CaRuSi2 (space group P21/m) | DFT (r2SCAN) | incompressibility 116 GPa
MgF2 (space group I41/amd) | DFT (r2SCAN) | convex hull distance ΔE_hull 41 meV atom⁻¹ | atomization energy per atom 4.95 eV atom⁻¹ | density 2.88 g/cm3; vs observed: MgF2 (P42/mnm): cohesive energy 5.08 eV per atom, density 3.18 g/cm³ (Irtran-1)
Mg-Mn-Pd compound MgMn4Pd5 (space group No. 47) | DFT (r2SCAN) | first-neighbor distance r(Mn–Pd) 2.70 angstrom | first-neighbor distance r(Mg–Pd) 2.75 angstrom
Sr4Bi2O (space group I4/mmm) | r²SCAN shifted to the HSE06 gap + spin-orbit coupling | calculated excess of the optical onset over the energy gap 0.24 eV | absorption threshold for vertical transitions at α = 10 μm⁻¹ 1.83 eV | optical absorption coefficient for vertical transitions at a wavelength of 589 nm 14 per μm | limiting efficiency of a 0.5-micrometre-thick solar cell based on the direct absorption spectrum 23.9 %
FrGa(SeO4)2 (space group No. 12) | DFT (r2SCAN) | electron effective mass m* 0.54 mₑ
K2SeS2 (space group No. 36) | r²SCAN+rVV10 shifted to the HSE06 gap | calculated excess of the optical onset over the energy gap 0.06 eV | absorption threshold for vertical transitions at α = 10 μm⁻¹ 2.87 eV | optical absorption coefficient for vertical transitions at a wavelength of 589 nm 1.7 per μm | limiting efficiency of a 0.5-micrometre-thick solar cell based on the direct absorption spectrum 20.6 %
BiP2O7 (space group No. 14) | DFT (r2SCAN) | ρλ figure of merit along the worst transport axis 608 ×10⁻¹⁶ Ω m²
Er5Ge3C (space group No. 193) | DFT (r2SCAN) | centre of gravity of the occupied C 2p states with respect to the Fermi energy -1.80 eV
Fe-Ni-Au compound FeNi6Au (space group No. 123) | DFT (r2SCAN) | enthalpy of formation -0.01 eV atom⁻¹
Pd-Pt-Al compound Pd2Pt3Al3 (space group No. 71) | DFT (r2SCAN) | palladium 4d occupation number per atom 9.3 | centre of gravity of the occupied Pd 4d states with respect to the Fermi energy -2.99 eV | platinum 5d occupation number per atom 9.1 | centre of gravity of the occupied Pt 5d states with respect to the Fermi energy -3.91 eV | aluminum 3p occupation number per atom 2.1 | centre of gravity of the occupied Al 3p states with respect to the Fermi energy -4.74 eV
La2Ge (space group P-62m) | DFT (r2SCAN) | G 21.8 GPa | Young's modulus (Y) 56.7 GPa | Poisson's ratio σ 0.30 | density 6.30 g/cm3 | hydrostatic bulk modulus 48.0 GPa | universal anisotropy factor AU 0.07
YCr(BO3)2 (space group No. 148) | r²SCAN+U | average spin moment ms per Cr site including the moments it induces 3 μB
gadolinium ruthenium iodide (Gd7RuI12) (space group No. 148), 99Ru Mössbauer spectroscopy | r²SCAN+rVV10 | ruthenium isomer shift referenced to metallic ruthenium 0.59 mm/s | Ru Mössbauer quadrupole coupling constant e²qQ -0.99 mm/s | Ru-site Vzz -12.8 ×10²¹ V/m² | η of the EFG at Ru 0.01
Sr2Fe(CN)2 (space group No. 72) | DFT (r2SCAN) | mh* (∥ a) 0.52 mₑ | hole effective mass along c 1.7 mₑ | mh* (∥ b) 1.8 mₑ
Co(ClO4)2 (space group No. 148) | r²SCAN+rVV10 | effective DOS Nv (T = 300 K) 1.1e+21 cm^-3 | energy offset ΔE to the next same-spin valence band 0.02 eV | energy distance to the opposite-spin VBM 0.72 eV
Y-Ir-Pd compound Y3Ir2Pd (space group No. 123) | DFT (r2SCAN) | first-neighbor distance r(Y–Ir) 2.94 angstrom | first-neighbor distance r(Y–Pd) 3.03 angstrom
Hf-Fe-Zn compound Hf6FeZn5 (space group No. 71) | DFT (r2SCAN) | saturation magnetization 0.017 T | spin polarization P at the Fermi energy 62 %
Ti-Fe-Sn compound Ti2Fe3Sn2 (space group No. 160) | DFT (r2SCAN) | net magnetic moment μ 0.00 Bohr magnetons per atom
Mg14GaSi (space group Amm2) | DFT (r2SCAN) | energy width ΔE of the hyperbolic window 0.00 eV | average imaginary part of the interband relative permittivity (800–2500 nm) 94
sodium palladium chromium selenide (Na3PdCr2Se6) (space group No. 12) | DFT (r2SCAN) | effective DOS Nv (T = 300 K) 5.1e+19 cm^-3 | energy offset ΔE to the next same-spin valence band 0.93 eV | energy distance to the opposite-spin VBM 0.52 eV
NaSn4(PO4)3 (space group No. 161) | DFT (r2SCAN) | electron effective mass m* 2.30 mₑ
tantalum gallium phosphide (Ta4GaP) (space group No. 124) | DFT (r2SCAN) | Drude plasma frequency 2.54 eV | rms band velocity at the Fermi level 2.90 ×10⁵ m/s | ρλ 24.3 ×10⁻¹⁶ Ω m² | plasma frequency along the direction where it is lowest 2.52 eV | largest intraband plasma frequency 2.55 eV | resistivity scaling figure of merit ρλ for the best axis 23.2 ×10⁻¹⁶ Ω m²
Ta4GeB2As (space group No. 187) | DFT (r2SCAN) | ratio of absorption cross-section to particle volume for a small sphere suspended in water at wavelengths of 400 to 700 nm 13 μm²/μm³ | ratio of absorption cross-section to particle volume for a small sphere suspended in water at wavelengths of 700 to 1350 nm 4.4 μm²/μm³
calcium lanthanum thorium nitride (CaLa2ThN4) (space group No. 139) | r²SCAN shifted to the HSE06 gap | n(E ⊥ c) at 589 nm 3.12 | refractive index nc at 589 nm 3.06